Fe2Co2Ni (R3m)
functional: GGA-PBEsol
elastic constant C13: 115.7 GPa
elastic constant C33: 405.8 GPa
elastic constant C44: 62.95 GPa
largest spin moment on one atom: 2.430 μB
Poisson's ratio (Hill average): 0.340
longitudinal speed of sound in a polycrystal: 5.718 km/s

Ba2NiGe (R3m)
functional: GGA-PBEsol
elastic constant C13: 2.89 GPa
elastic constant C33: 22.16 GPa
elastic constant C44: 1.41 GPa
Poisson's ratio (Hill average): 0.344

Rb3Na2AuSb2 (R-3m)
functional: GGA-PBEsol
elastic constant C13: 8.79 GPa
elastic constant C33: 39.23 GPa
elastic constant C44: 8.12 GPa
Poisson's ratio (Hill average): 0.263
longitudinal speed of sound in a polycrystal: 2.704 km/s
transverse speed of sound in a polycrystal: 1.534 km/s

KAgZrF6 (P312)
functional: PBEsol0
elastic constant C13: 15.61 GPa
elastic constant C33: 19.37 GPa
elastic constant C44: 10.58 GPa
Poisson's ratio (Hill average): 0.333

SrGeF6 (R-3m)
functional: GGA-PBEsol
elastic constant C13: 37.99 GPa
elastic constant C33: 145.5 GPa
elastic constant C44: 26.31 GPa
Poisson's ratio (Hill average): 0.342
longitudinal speed of sound in a polycrystal: 4.508 km/s
transverse speed of sound in a polycrystal: 2.209 km/s

CaAg2S2 (P-3m1)
functional: GGA-PBEsol
elastic constant C13: 49.35 GPa
elastic constant C33: 103.8 GPa
elastic constant C44: 32.82 GPa
Poisson's ratio (Hill average): 0.313
longitudinal speed of sound in a polycrystal: 4.552 km/s
transverse speed of sound in a polycrystal: 2.375 km/s

MgSc2Hf (P4/mmm)
functional: GGA-PBEsol
elastic constant C13: 47.33 GPa
elastic constant C33: 85.09 GPa
elastic constant C44: 58.16 GPa
Poisson's ratio (Hill average): 0.254
longitudinal speed of sound in a polycrystal: 4.525 km/s
transverse speed of sound in a polycrystal: 2.597 km/s

In2PbF4 (I4/mmm)
functional: rVV10
elastic constant C13: 18.38 GPa
elastic constant C33: 31.80 GPa
elastic constant C44: 17.26 GPa
Poisson's ratio (Hill average): 0.279

RuRh2Pt (P4mm)
functional: GGA-PBEsol
elastic constant C13: 211.7 GPa
elastic constant C33: 468.8 GPa
elastic constant C44: 193.2 GPa
Poisson's ratio (Hill average): 0.263
longitudinal speed of sound in a polycrystal: 5.936 km/s
transverse speed of sound in a polycrystal: 3.367 km/s

BeZn4S5 (R3m)
functional: GGA-PBEsol
elastic constant C13: 48.10 GPa
elastic constant C33: 158.2 GPa
elastic constant C44: 33.22 GPa
Poisson's ratio (Hill average): 0.301
longitudinal speed of sound in a polycrystal: 5.789 km/s
transverse speed of sound in a polycrystal: 3.089 km/s

MnFeAl4 (P4/mmm)
functional: GGA-PBEsol
elastic constant C13: 108.1 GPa
elastic constant C33: 215.9 GPa
elastic constant C44: 165.3 GPa
largest spin moment on one atom: 1.081 μB
Poisson's ratio (Hill average): 0.224
longitudinal speed of sound in a polycrystal: 7.808 km/s

CoAg3Cu2 (P3m1)
functional: GGA-PBEsol
elastic constant C13: 94.94 GPa
elastic constant C33: 223.5 GPa
elastic constant C44: 38.61 GPa
largest spin moment on one atom: 1.711 μB
Poisson's ratio (Hill average): 0.355
longitudinal speed of sound in a polycrystal: 4.527 km/s